Calculated properties

thermal ALD of Mo5Si3 on Si-terminated Mo5Si3(110) using MoF5 and then SiH3N(CH3)2, doses: 10 Pa for 2 s then 100 Pa for 10 s, with 5 s purges
functional: a mean-field microkinetic model on r2SCAN+rVV10//rev-vdW-DF2 (worse than guessing on published processes)
remark: this model missed its lab check; growth from the precursor alone may be false; some by-products' volatility is assumed; saturation is unsure, as dense layers rebuild the surface; self-limited growth, off the film's composition, with solid C favoured; not yet steady; growth that counts as self-limited may still rise with the dose
net Mo atom uptake per ALD cycle at 300 °C: 0.95 atoms/nm²
net Si atom uptake per ALD cycle at 300 °C: 1.9 atoms/nm²

thermal ALD cycle MoCl5/purge/CH3CH2I/purge/H2/purge for Mo growth on Mo(110), doses: 10 Pa for 2 s then 100 Pa for 10 s then 100 Pa for 10 s, with 5 s purges
functional: a mean-field microkinetic model on rev-vdW-DF2 (worse than guessing on published processes)
remark: this model missed its lab check; no growth of Mo; that may be false, as this functional puts deposition too far uphill
net Mo atom uptake per ALD cycle at 400 °C: 0.062 atoms/nm²